When Pb2HfTiO6 (Pmm2, #25) is calculated with PBE, the density is 8.785 g/cm³, the ⟨dNN⟩ is 2.054 Å, the length of lattice vector a is 4.054 Å, the b-axis lattice constant is 8.011 Å and the lattice parameter c is 4.288 Å.
We ran LDA on a nanosheet of Bi5SbSeTe8 (+0.75% uniaxial strain along a shortest lattice vector) and found that its calculated minimum direct band gap is 1.035 eV.
We ran PBE on Cd3GaC (Pm-3m, #221) and found that its lowest ω_opt(Γ) (< 0 if imaginary) is -98.80 cm⁻¹.
When TiNbN2 (P4/mmm, #123) (+1.5% shear strain between [110] and [001]) is calculated with PBEsol, the ⟨dNN⟩ is 2.146 Å, the shortest center-to-vertex distance in the Ti coordination polyhedron is 2.146 Å and the maximum first-shell Ti–neighbour separation r_max is 2.154 Å.
We ran r²SCAN on MgZn5S3Se3 (P3m1, #156) and found that its length of lattice vector a is 3.941 Å, its lattice parameter c is 19.33 Å, its density is 4.371 g/cm³ and its ⟨dNN⟩ is 2.374 Å.
We ran PET-OMat-S (machine-learned potential) on GaN and found that its lowest ω_opt(Γ) (< 0 if imaginary) is 145.6 cm⁻¹.
We ran PET-OMat-S (machine-learned potential) on CoAuGe2 (Pmn21, #31) and found that its volume is 16.0 Å^3/atom.
We ran PBE on Ca3Ce3Sn2 (Pmmm, #47) and found that its density of states within about 0.2 eV of the Fermi energy is 2.219 states/eV per atom, its spin polarisation in the vicinity of the Fermi level is 52.57 % and its largest local magnetic moment (spin contribution) is 1.058 Bohr magnetons.
When Hf3Zr2N5 (Immm, #71) is calculated with SevenNet-l3i5 (machine-learned potential), the G_Hill is 121.2 GPa, the Hill-averaged Young's modulus is 314.0 GPa, the VRH Poisson's ratio is 0.295, the longitudinal acoustic velocity (polycrystalline average) is 6.160 km/s, the isotropic aggregate VS is 3.319 km/s and the Debye temperature ΘD from the average sound velocity is 483.3 K.
When Cs2Tl2I3Cl3 (R3m, #160) (+1% biaxial strain in the (0001) plane) is calculated with LDA (remark: doubtful), the conduction-band effective mass is 0.25 m_0.
We ran PBEsol on Fe13Ge3 (Pm-3m) and found that its formation energy from the elements is -0.12 eV/atom.
When GaAlSb2 (P3m1) is calculated with PBEsol, the volume is 29.0 Å^3/atom.